Compound & Space group & System & Functional & Remark & Surface energy [J/m²] \\
\hline
Si$_{2}$B$_{11}$P & Cm, monoclinic & (001)-oriented surface & r²SCAN & may be polar & 2.73 \\
ScZr2NbFe8 & R3m & (10-11) surface & r2SCAN+rVV10 & - & 2.64 \\
GaAsSe & Pm & (10-2) surface & r²SCAN & perhaps lowered by a distortion & 0.38 \\
In$_{2}$Sb$_{2}$S & R$\bar{3}$m, rhombohedral & (01$\bar{1}$2)-oriented surface & r2SCAN+rVV10 & perhaps lowered by a distortion & 0.25 \\
K5Ag6TbCu2F32 & P2 & (11-1) surface & r²SCAN & - & 0.29 \\
Mn$_4$YC$_4$ & I4/m & (120) facet & r²SCAN & - & 1.84 \\
SrMnO2 & Pna21 & (100) surface & r²SCAN & - & 0.80 \\
intermetallic Lu$_{2}$WRu$_{6}$Sn$_{3}$ & Immm, orthorhombic & (011)-oriented surface & r²SCAN & - & 2.01 \\
Nb$_{6}$Mn$_{6}$ZnGaSi$_{4}$ & P3, trigonal & (10$\bar{1}$2)-oriented surface & r²SCAN & - & 2.36 \\
Cr$_{4}$TcMn$_{5}$H$_{10}$ (chromium technetium manganese hydride) & P4/m, tetragonal & (100)-oriented surface & r²SCAN & - & 1.39 \\
tetragonal WO$_{3}$ & P4/ncc, tetragonal & (110)-oriented surface & r2SCAN+rVV10 & perhaps lowered by a distortion & 0.81 \\
SrMn7O8 & P3m1 & (11-20) surface & r2SCAN+U & - & 0.89 \\
CoPd5Si2 & Pmc21 & (011) surface & r²SCAN & - & 1.57 \\
LiNbO3-type ZnSnO$_{3}$ & - & (01$\bar{1}$2)-oriented surface & r²SCAN & may be polar & 1.59 \\
Ba$_{2}$AgScO$_{4}$ (barium silver scandium oxide) & P4/mmm, tetragonal & (110)-oriented surface & r²SCAN & may be polar & 1.76 \\
LiCuTe (lithium copper telluride) & P6$_{3}$mc, hexagonal & (0001)-oriented surface & r2SCAN+rVV10 & may be polar & 0.62 \\
NbNiSi & P-62m & (10-10) surface, no spin & r²SCAN & - & 2.51 \\
Mo(N3)2N & P4mm & (111) surface & PBEsol & - & 0.17 \\
SrMnRuO5 & C2 & (111) surface & r²SCAN & may be polar & 0.67 \\
EuCuO2 & R-3m & (01-12) surface & r²SCAN & - & 0.64 \\
Sr2Ru2O7 & Fd-3m & (110) surface & r²SCAN & - & 1.05 \\
V$_{2}$Fe$_{4}$BeSi (vanadium iron beryllium silicide) & P4/mmm, tetragonal & (113)-oriented surface, treated as non-magnetic & r²SCAN & - & 3.63 \\
Nb$_{5}$V$_{2}$N$_{8}$ (niobium vanadium nitride) & Cmcm, orthorhombic & (011)-oriented surface & r²SCAN & - & 2.26 \\
LiCaAs & Pnma & (102) surface & r²SCAN & - & 0.84 \\
Zr2GaC & P63/mmc & (10-10) surface & r²SCAN & - & 1.72 \\
Nd$_{3}$Tb$_{3}$CrSbTe & P$\bar{6}$, hexagonal & (21$\bar{3}$0)-oriented surface & PBEsol & - & 0.95 \\
Mn$_{2}$Fe$_{2}$GaGe (manganese iron gallium germanide) & P3m1, trigonal & (01$\bar{1}$2)-oriented surface & r²SCAN & - & 1.51 \\
intermetallic Sc$_{3}$Nb$_{2}$Fe$_{8}$Zn$_{2}$ & I$\bar{4}$, tetragonal & (211)-oriented surface & r²SCAN & - & 1.99 \\
CsZr$_{3}$F$_{13}$ (cesium zirconium fluoride) & R$\bar{3}$m, rhombohedral & (0001)-oriented surface & r2SCAN+rVV10 & - & 0.22 \\
intermetallic LaHg$_{2}$ & P6$_{3}$/mmc, hexagonal & (11$\bar{2}$0)-oriented surface & r²SCAN & - & 0.77 \\
LiNi$_{2}$Fe$_{3}$O$_{4}$(BO$_{3}$)$_{2}$ & Pbam, orthorhombic & (111)-oriented surface & r2SCAN+U & - & 1.17 \\
Sr$_{4}$Ca$_{4}$Ti$_{3}$Ge$_{5}$O$_{24}$ & P1, triclinic & (101)-oriented surface & r²SCAN & - & 1.28 \\